DFT results

Compound	System	Method	Remark	Segregation energy from the film's middle (negative if favorable) [eV per Ce]
isolated slab with 6 metal-atom layers built from bulk P21/c ZrO<sub>2</sub> in the (-111) orientation	bare, 1 Ce_Zr per 44 Å² cell, dopants in the second cation layer	r2SCAN on r2SCAN+rVV10 geometries	the same calculation in r2SCAN+rVV10 missed its lab check	-0.026
a free-standing (110) film of 6 cation layers cut from rutile (P42/mnm) TiO2	2×1 cell, bare, doped with 1 Ce for Ti per 38 Å² cell, dopants in the outermost cation layer	PBEsol on r2SCAN+rVV10 geometries	the same calculation in r2SCAN+rVV10 missed its lab check	-0.644